{"compound": "the gas-phase reaction CrCl2 → CrCl + Cl", "method": "PBE0-D3(BJ)", "Cr-Cl distance to the leaving ligand in the reactant [Å]": 2.167, "total Wiberg-Mayer bond order to the leaving ligand": 0.77, "relaxed force constant of the bond that breaks [N/m]": 229, "Bader charge on the leaving ligand in the reactant [e]": -0.64, "electronic dissociation energy to unrelaxed fragments [kJ/mol]": 369}